First-principles data

| compound | symmetry | case | functional | conduction band minimum below the vacuum level [eV] |
|---|---|---|---|---|
| (100) perovskite KNiF3 surface | Pm-3m, #221 | top layer KF, then NiF2, from the bulk band edges | r²SCAN+U | 0.9 |